Computed values

Q: What does SevenNet-0 (machine-learned potential) give for Cu4AlGaO7 (P63/mmc)?
A: The c44 is 16.32 GPa, the Voigt-Reuss-Hill Poisson ratio ν_VRH is 0.425, the vL (polycrystal) is 5.699 km/s, the transverse wave speed cT in a polycrystalline solid is 2.058 km/s and the θD from the mean sound velocity is 313.1 K.

Q: What does SevenNet-l3i5 (machine-learned potential) give for FePt6Ag (P4/mmm, #123)?
A: The c44 is 76.97 GPa, the Voigt-Reuss-Hill Poisson ratio ν_VRH is 0.368, the vL (polycrystal) is 4.062 km/s, the transverse wave speed cT in a polycrystalline solid is 1.858 km/s and the θD from the mean sound velocity is 250.8 K.

Task: estimate the r2SCAN meta-GGA result for BeZrIrAl (F-43m, #216).
Answer: c44 87.37 GPa, Voigt-Reuss-Hill Poisson ratio ν_VRH 0.351, vL (polycrystal) 5.341 km/s, transverse wave speed cT in a polycrystalline solid 2.562 km/s and θD from the mean sound velocity 348.4 K

Q: What does SevenNet-l3i5 (machine-learned potential) give for LaNi2Ga (P6_3/mmc, #194)?
A: The c44 is 20.96 GPa, the Voigt-Reuss-Hill Poisson ratio ν_VRH is 0.352, the vL (polycrystal) is 4.135 km/s, the transverse wave speed cT in a polycrystalline solid is 1.977 km/s and the θD from the mean sound velocity is 251.0 K.

Task: estimate the SevenNet-0 (machine-learned potential) result for Ir2Pt7 (P-31m, #162).
Answer: c44 43.02 GPa, Voigt-Reuss-Hill Poisson ratio ν_VRH 0.413, vL (polycrystal) 3.926 km/s, transverse wave speed cT in a polycrystalline solid 1.511 km/s and θD from the mean sound velocity 204.6 K

Task: estimate the EAM (force field) result for Ti4Cu3 (I4/mmm, #139).
Answer: c44 74.51 GPa, Voigt-Reuss-Hill Poisson ratio ν_VRH 0.354, vL (polycrystal) 5.089 km/s, transverse wave speed cT in a polycrystalline solid 2.416 km/s and θD from the mean sound velocity 326.5 K

Q: What does MACE-MPA-0 (machine-learned potential) give for Mo8Ni (I4/mmm, #139)?
A: The c44 is 79.59 GPa, the Voigt-Reuss-Hill Poisson ratio ν_VRH is 0.365, the vL (polycrystal) is 6.027 km/s, the transverse wave speed cT in a polycrystalline solid is 2.779 km/s and the θD from the mean sound velocity is 376.1 K.

Task: estimate the HSE06 hybrid DFT result for CsRb3Gd4Se8 (R-3m, #166).
Answer: c44 21.49 GPa, maximum atom-resolved spin moment 7.038 μ_B, Voigt-Reuss-Hill Poisson ratio ν_VRH 0.245, vL (polycrystal) 3.521 km/s, transverse wave speed cT in a polycrystalline solid 2.046 km/s and θD from the mean sound velocity 212.8 K

Task: estimate the PET-OMat-S (machine-learned potential) result for Co3Bi (I4/mmm).
Answer: c44 36.89 GPa, Voigt-Reuss-Hill Poisson ratio ν_VRH 0.367, vL (polycrystal) 3.986 km/s, transverse wave speed cT in a polycrystalline solid 1.825 km/s and θD from the mean sound velocity 255.6 K

Task: estimate the PET-MAD-S 1.6 (machine-learned potential) result for Sr4BaS5 (I4/m).
Answer: c44 26.09 GPa, Voigt-Reuss-Hill Poisson ratio ν_VRH 0.234, vL (polycrystal) 5.049 km/s, transverse wave speed cT in a polycrystalline solid 2.975 km/s and θD from the mean sound velocity 320.3 K

Task: estimate the MACE-MPA-0 (machine-learned potential) result for FeAg2Al3Ga3 (P-62m).
Answer: c44 19.20 GPa, Voigt-Reuss-Hill Poisson ratio ν_VRH 0.379, vL (polycrystal) 4.056 km/s, transverse wave speed cT in a polycrystalline solid 1.788 km/s and θD from the mean sound velocity 239.8 K

Task: estimate the MACE-MPA-0 (machine-learned potential) result for MgAl2GeO6 (R3, #146).
Answer: c44 105.1 GPa, Voigt-Reuss-Hill Poisson ratio ν_VRH 0.254, vL (polycrystal) 8.991 km/s, transverse wave speed cT in a polycrystalline solid 5.161 km/s and θD from the mean sound velocity 810.5 K